Calculated properties

Ag<sub>2</sub>Cu<sub>3</sub>F<sub>8</sub> in C2/m by r²SCAN shifted to the HSE06 gap -> optical absorption edge at 1 μm⁻¹ (direct transitions only) 3.73 eV, calculated absorption onset energy minus bandgap 0.19 eV, optical absorption edge at 10 μm⁻¹ (direct transitions only) 4.43 eV, optical absorption coefficient for vertical transitions at a wavelength of 589 nm 0.00 per μm, maximum theoretical PV efficiency for a 0.5-micrometer-thick absorber (direct absorption only) 0.4 %
Sc3AsTe2 in C2/m by r²SCAN -> absorption cross section per unit volume of a small sphere in water from 400 to 700 nm 12 μm²/μm³, absorption cross section per unit volume of a small sphere in water from 700 to 1350 nm 13 μm²/μm³
Cs<sub>4</sub>AuI<sub>7</sub> in C2/m by r²SCAN+rVV10 -> average Bader charge of Cs 0.82 e, average Bader charge of Au 0.06 e, average Bader charge of I -0.48 e
C<sub>6</sub>H<sub>10</sub>Cl<sub>2</sub>N<sub>2</sub> in C2/c by r²SCAN+rVV10 shifted to the HSE06 gap -> optical absorption edge at 1 μm⁻¹ (direct transitions only) 5.37 eV, calculated absorption onset energy minus bandgap 0.05 eV, optical absorption edge at 10 μm⁻¹ (direct transitions only) 5.45 eV, optical absorption coefficient for vertical transitions at a wavelength of 589 nm 0.00 per μm, maximum theoretical PV efficiency for a 0.5-micrometer-thick absorber (direct absorption only) 0.0 %
ν-DyBO<sub>3</sub> by r²SCAN -> shear elastic modulus 60.6 GPa, E-modulus 154 GPa, Poisson ratio 0.27, D<sub>calc</sub> 6.66 g/cc, bulk modulus 82.4 GPa, universal elastic anisotropy (A<sub>U</sub>) 3.3; vs experiment: density = 7.113 g/cm³ (χ-DyBO3 (triclinic), polymorph made under high pressure)
Rh<sub>4</sub>GaSi<sub>3</sub> in R3 by r²SCAN -> elastic stiffness constant C<sub>11</sub> 309 GPa, elastic stiffness constant C<sub>12</sub> 153 GPa, elastic stiffness constant C<sub>13</sub> 131 GPa, elastic stiffness constant C<sub>33</sub> 283 GPa, elastic stiffness constant C<sub>44</sub> 76.9 GPa, elastic stiffness constant C<sub>14</sub> -14.1 GPa
LaB4 in P4/mbm by r²SCAN -> calculated band-gap energy 0.00 eV; vs experiment: band gap = 0 eV (metallic, no gap)
Ag<sub>2</sub>AuGe in C2/c by r²SCAN -> number of electrons in occupied 4d states per Ag atom 9.8, DOS-weighted average of E − E<sub>F</sub> over occupied Ag 4d states -4.81 eV, number of electrons in occupied 5d states per Au atom 9.7, DOS-weighted average of E − E<sub>F</sub> over occupied Au 5d states -4.88 eV, number of electrons in occupied 4s states per Ge atom 1.7, DOS-weighted average of E − E<sub>F</sub> over occupied Ge 4s states -8.47 eV
YRh4Ge6 in I-42m by r²SCAN -> interband ε<sub>2</sub> averaged over 800–2500 nm 16
TiCuGeSi in P4/nmm by r²SCAN -> CIELAB lightness L* 78, color coordinate a* -1, b* (CIELAB color) 4, C* 5
PdF<sub>2</sub> in P2<sub>1</sub>/c by r²SCAN+rVV10 -> average Bader charge of Pd 1.19 e, average Bader charge of F -0.59 e
Zr<sub>3</sub>CuO in Cmcm by r²SCAN -> K<sub>0</sub> 150 GPa
MgV<sub>3</sub>(SO<sub>4</sub>)<sub>6</sub> in P1 by r²SCAN+U -> average atomic basin volume of magnesium from Bader analysis 4.6 Å^3, average atomic basin volume of vanadium from Bader analysis 7.6 Å^3, average atomic basin volume of sulfur from Bader analysis 3.4 Å^3, average atomic basin volume of oxygen from Bader analysis 15.4 Å^3
NiRh<sub>5</sub>Zn<sub>4</sub> in P4/mmm by r²SCAN -> on-site magnetic moment m_Ni 1.18 μ_B
La<sub>2</sub>Rh<sub>4</sub>BiAs<sub>3</sub> in P-4m2 by r²SCAN -> absorption cross section per unit volume of a small sphere in water from 400 to 700 nm 16 μm²/μm³, absorption cross section per unit volume of a small sphere in water from 700 to 1350 nm 6.1 μm²/μm³
PrRhSn in P-62m by r²SCAN -> wavelength at the reflectance minimum 440 nm, dip reflectivity R<sub>dip</sub> 45 %
Fe3NiSi in P213 by r²SCAN -> slope of ln(magnetic moment) vs. ln(volume) 0.57, bulk modulus 187 GPa
CsH<sub>3</sub>F<sub>4</sub> in R-3c by r²SCAN shifted to the HSE06 gap -> long-wavelength refractive index 1.36, optical dielectric constant 1.85, 589 nm refractive index 1.36, optical birefringence (λ → ∞) 0.028, 589 nm birefringence 0.029, Abbe number (ν<sub>d</sub>) 110
Sr<sub>2</sub>Ni<sub>4</sub>GeSb<sub>3</sub> in P-4m2 by r²SCAN -> reflectance at 450 nm 30 %, reflectance at 550 nm 42 %, reflectance at 633 nm 51 %, reflectance at 650 nm 52 %
BaP2TeO8 in R32 by r²SCAN shifted to the HSE06 gap -> long-wavelength refractive index 1.91, optical dielectric constant 3.66, 589 nm refractive index 1.97, optical birefringence (λ → ∞) 0.048, 589 nm birefringence 0.042, Abbe number (ν<sub>d</sub>) 22
Li<sub>3</sub>AlN<sub>2</sub> in Ia-3 by r²SCAN -> size of the Al NMR quadrupolar coupling C<sub>Q</sub> 0.990 MHz, position of the highest-frequency peak in the aluminum NQR spectrum 0.297 MHz
VPd<sub>6</sub>Pt<sub>2</sub> in Fmmm by r²SCAN -> Drude plasma frequency 4.62 eV, rms band velocity at the Fermi level 3.51 ×10⁵ m/s, interconnect figure of merit ρλ 9.53 ×10⁻¹⁶ Ω m², plasma frequency along the direction where it is lowest 4.46 eV, ω<sub>p</sub>,max 4.91 eV, electrical resistivity times electron mean free path (ρ·λ) for transport along the best axis 8.51 ×10⁻¹⁶ Ω m²
MnTiO3 in R-3c by r²SCAN+U -> size of the Ti NMR quadrupolar coupling C<sub>Q</sub> 2.70 MHz, position of the highest-frequency peak in the titanium NQR spectrum 0.577 MHz, principal EFG component V<sub>zz</sub> at the O site -1.38 ×10²¹ V/m², O-site field-gradient asymmetry parameter 0.69, size of the O NMR quadrupolar coupling C<sub>Q</sub> 0.853 MHz, position of the highest-frequency peak in the oxygen NQR spectrum 0.237 MHz
Zr<sub>3</sub>Co<sub>2</sub>Si<sub>7</sub> in P2/m by r²SCAN -> Drude plasma frequency 2.90 eV, rms band velocity at the Fermi level 3.77 ×10⁵ m/s, interconnect figure of merit ρλ 24.6 ×10⁻¹⁶ Ω m², plasma frequency along the direction where it is lowest 2.06 eV, ω<sub>p</sub>,max 3.29 eV, electrical resistivity times electron mean free path (ρ·λ) for transport along the best axis 19.6 ×10⁻¹⁶ Ω m²